Simulation summary

Calculations on cubic Zr-W compound ZrW$_{2}$ (space group Fd$\bar{3}$m, #227) (-3.6% biaxial strain in the (001) plane, other dimensions held) with GGA-PBE (remark: without LO-TO splitting) yield a maximum zone-center phonon frequency (no LO-TO splitting) of 297 cm⁻¹.
With PET-OMat-S (machine-learned potential), we obtain for tetragonal Sn-Cu compound SnCu (space group P4/nmm, #129) (remark: without LO-TO splitting) a maximum zone-center phonon frequency (no LO-TO splitting) of 168 cm⁻¹.
With PET-OMat-S (machine-learned potential), we obtain for monoclinic B1 Ga1 N4 Y2 (space group Pm, #6) (remark: without LO-TO splitting) a maximum zone-center phonon frequency (no LO-TO splitting) of 1194 cm⁻¹.
With GFN1-xTB (tight binding), we obtain for GeSi3C4 (space group P3m1) (on the lattice of PbSi3C4) (remark: without LO-TO splitting) a maximum zone-center phonon frequency (no LO-TO splitting) of 665 cm⁻¹.
Calculations on hexagonal Ag6 As1 P1 (space group P$\bar{6}$m2, #187) with PET-OMAD-S (machine-learned potential) (remark: without LO-TO splitting) yield a maximum zone-center phonon frequency (no LO-TO splitting) of 239 cm⁻¹.
With SCC-DFTB+LJ (tight binding), we obtain for a 2D slab of carbon (+4.8% uniaxial strain in its plane, at right angles to a shortest lattice vector, other dimensions held) (remark: without LO-TO splitting) a maximum zone-center phonon frequency (no LO-TO splitting) of 1643 cm⁻¹.
With rigid-ion Morse (force field), we obtain for rutile-type zirconium oxide (+3.6% biaxial strain in the (001) plane) (remark: without LO-TO splitting) a maximum zone-center phonon frequency (no LO-TO splitting) of 837 cm⁻¹. In experiments on unstrained ZrO2 (monoclinic, P21/c), the highest zone-centre phonon is 757 cm⁻¹ (highest Raman-active mode, Raman spectroscopy).
Calculations on tetragonal Ge1 Si2 (space group I$\bar{4}$m2, #119) (-1% uniaxial strain along [001]) with Tersoff (force field) (remark: without LO-TO splitting) yield a maximum zone-center phonon frequency (no LO-TO splitting) of 517 cm⁻¹.
Calculations on rhombohedral BaSrZr$_{2}$O$_{6}$ (barium strontium zirconium oxide) (space group R3m, #160) with rigid-ion Morse (force field) (remark: doubtful; without LO-TO splitting) yield a maximum zone-center phonon frequency (no LO-TO splitting) of 958 cm⁻¹.
With PET-OMat-S (machine-learned potential), we obtain for CdSb2 (space group Pna21) (remark: without LO-TO splitting) a maximum zone-center phonon frequency (no LO-TO splitting) of 168 cm⁻¹.
With MACE-MPA-0 (machine-learned potential), we obtain for rhombohedral hafnium zirconate (space group R$\bar{3}$m, #166) (at 6 GPa) (remark: without LO-TO splitting) a maximum zone-center phonon frequency (no LO-TO splitting) of 593 cm⁻¹.
Calculations on a sheet of CuSnO2 (+0.8% biaxial strain in its plane) with GGA-PBEsol (remark: without LO-TO splitting) yield a maximum zone-center phonon frequency (no LO-TO splitting) of 554 cm⁻¹.